{"formula": "decomposition of adsorbed CCHCHC(O)CCHCHC to adsorbed CCHCHCCO and adsorbed CHCHC on the Pt(111) surface", "xc": "r2SCAN+rVV10//rev-vdW-DF2", "remark": "not checked against measurements", "reaction energy (each species adsorbed separately) [eV]": -0.32}
{"formula": "dissociation of adsorbed SiCl2F2 into adsorbed SiCl2F and F on Ni/Si-terminated NiSi(010) (b < a < c setting)", "xc": "rev-vdW-DF2", "remark": "this method missed its lab check; the path may rise further; only an estimate, as no saddle converged", "activation barrier from the adsorbed reactant [eV]": 0.82, "energy of the transition state relative to the gas-phase reactant [eV]": 0.50}
{"formula": "amorphous multicomponent oxide with In, Ga and Zn cations in a mole ratio of 4:1:1", "case": "O atom (bonded to 2 In and 1 Ga; 2.76 Å from the defect) at interstitial H (charge +1; as a hydroxyl; nearest metals In at 2.5 Å, Zn at 2.5 Å, In at 2.6 Å, In at 2.8 Å and In at 3.0 Å)", "xc": "HSE06 on r2SCAN geometries", "remark": "such values missed their lab check; a learned potential made the glass", "quadrupole coupling C_Q of ¹⁷O [MHz]": 5.68}
{"formula": "outward diffusion of B at the Ni-terminated δ-Ni2Si(100) surface", "case": "b < a < c setting, 1.9 B/nm², from the most stable site 2.15–4.3 Å deep to the most stable site within 2.15 Å of the surface", "xc": "r2SCAN+rVV10 on rescaled rev-vdW-DF2 geometries", "remark": "not checked against measurements; a host atom moved far off its site; metastable, as a structure with a displaced host atom lies lower; a whole plane shifted sideways, so it may depend on the slab's size", "overall barrier (without zero-point energy) [eV]": 0.60}